DFT results

r²SCAN+rVV10 run on cristobalite-like GeSe2 (I-42d), Ag interstitial finished: d_NN(Ag–Se) at q = +1 = 2.62 Å, d_NN(Ag–Se) at q = -1 = 2.59 Å
r²SCAN+rVV10 run on γ-InSe (R3m), Ag interstitial finished: d_NN(Ag–Se) at q = +1 = 2.79 Å
r²SCAN+rVV10 run on As2Se3 (C2/m), Ag on As's site, on the 4i site with 6 Se neighbours at a mean 2.68 Å finished: d_NN(Ag–Se) at q = -1 = 2.57 Å, distance of the Ag atom from the lattice site, charge -1 = 0.18 Å, d_NN(Ag–Se) at q = -2 = 2.60 Å, distance of the Ag atom from the lattice site, charge -2 = 0.50 Å, d_NN(Ag–Se) at q = -4 = 2.61 Å, distance of the Ag atom from the lattice site, charge -4 = 0.53 Å